DFT results

formula	symmetry	functional	result
ScVB₄	P6/mmm, hexagonal	DFT-PBEsol	C33 442.9 GPa; C44 248.3 GPa; ħω_p (directional average) 3.833 eV; Drude plasma frequency for light polarized in the basal plane 4.247 eV; Drude plasma energy ħω_p along the c axis 2.827 eV; ρ_0λ averaged over transport directions 16.84 10⁻¹⁶ Ω m²
Sc₃As₂S	P3̄m1, trigonal	DFT-HSE06	C33 163.8 GPa; C44 77.46 GPa; Poisson's ratio ν_H in the Hill approximation 0.220; longitudinal sound velocity v_l (polycrystalline) 6.359 km/s; polycrystalline transverse sound velocity 3.811 km/s; Debye temperature Θ_D from the average sound velocity 466.8 K
MgCd₂Sn	P4/mmm, tetragonal	DFT-PBEsol	C33 72.57 GPa; C44 10.06 GPa; ħω_p (directional average) 8.817 eV; Drude plasma frequency for light polarized in the basal plane 8.470 eV; Drude plasma energy ħω_p along the c axis 9.473 eV; ρ_0λ averaged over transport directions 8.609 10⁻¹⁶ Ω m²
KLi₂AsS₄	I4̄2m, tetragonal	DFT-PBEsol	C33 33.56 GPa; C44 16.09 GPa; Poisson's ratio ν_H in the Hill approximation 0.270; longitudinal sound velocity v_l (polycrystalline) 4.556 km/s; polycrystalline transverse sound velocity 2.559 km/s; Debye temperature Θ_D from the average sound velocity 303.5 K
Na₅Ga₂	R3̄m, rhombohedral	DFT-PBEsol	C33 38.55 GPa; C44 2.16 GPa; Poisson's ratio ν_H in the Hill approximation 0.337
Ta₂Nb₅	R3̄m, rhombohedral	DFT-PBEsol	C33 237.0 GPa; C44 53.89 GPa; Poisson's ratio ν_H in the Hill approximation 0.394; longitudinal sound velocity v_l (polycrystalline) 4.697 km/s; polycrystalline transverse sound velocity 1.966 km/s; Debye temperature Θ_D from the average sound velocity 254.7 K
LaZnSi	P4/nmm, tetragonal	DFT-HSE06	C33 99.23 GPa; C44 30.88 GPa; Poisson's ratio ν_H in the Hill approximation 0.326; longitudinal sound velocity v_l (polycrystalline) 3.801 km/s; polycrystalline transverse sound velocity 1.930 km/s; Debye temperature Θ_D from the average sound velocity 225.6 K
SrFeCoP₂	I4̄m2, tetragonal	DFT-HSE06	C33 120.8 GPa; C44 52.61 GPa; Poisson's ratio ν_H in the Hill approximation 0.222; longitudinal sound velocity v_l (polycrystalline) 6.016 km/s; polycrystalline transverse sound velocity 3.597 km/s; Debye temperature Θ_D from the average sound velocity 470.1 K